{"formula": "unsupported 6-cation-layer slab model of the brookite TiO2 (100) surface", "case": "indexed with a = 9.2 Å, b = 5.4 Å, c = 5.1 Å, 1 × (O → 2 Cl) per 28 Å² surface cell on each side", "xc": "r2SCAN+rVV10", "remark": "not checked against measurements", "avg. bond length of surface O (CN = 3) [Å]": 1.94, "mean Bader charge of 3-coordinate oxygen at the surface [e]": -1.16}
{"formula": "single gas-phase pair of neutral Cl and Pt atoms", "case": "state: lowest found, energy reference: free atoms", "xc": "scalar-relativistic r2SCAN", "remark": "not checked against measurements", "potential energy of interaction with the atoms 0.3 Å apart [eV]": 7715.7, "potential energy of interaction with the atoms 0.35 Å apart [eV]": 5179.1, "potential energy of interaction with the atoms 0.4 Å apart [eV]": 3587.3, "potential energy of interaction with the atoms 0.45 Å apart [eV]": 2534.0, "potential energy of interaction with the atoms 0.5 Å apart [eV]": 1829.6, "potential energy of interaction with the atoms 0.6 Å apart [eV]": 1018.9}
{"formula": "antipolar orthorhombic (Pbca) Hf0.5Zr0.5O2 co-doped with 6.25 cat.% Lu and 6.25 cat.% Ta", "case": "relaxed lattice parameters and positions (zero stress), one Hf14Zr14Lu2Ta2O64 SQS, no configurational averaging", "xc": "DFT (r2SCAN)", "remark": "not checked against measurements", "shortest pseudocubic lattice parameter [Å]": 5.027, "intermediate axis length of the pseudocubic unit cell [Å]": 5.084, "longest edge of the pseudocubic cell [Å]": 5.248}
{"formula": "Mo(cyclo[C(CHCH3)CHCHCHCH])* on Mo(110)", "xc": "r2SCAN+rVV10//rev-vdW-DF2", "remark": "the same calculation in rev-vdW-DF2 missed its lab check", "formation energy relative to Mo(s), CH4(g) and H2(g) [eV]": 6.41}